the reaction HI* → H* + I* on Ru(0001) precovered with 1.3 dmbd per nm², 1.59 nm² cell, dmbd: 2,3-dimethylbutadiene / RPBE//rev-vdW-DF2 (remark: the clean surface's value is doubtful; the clean surface's cell may differ in width) / transition-state energy relative to that on the clean surface, both referenced to the gas phase 0.41 eV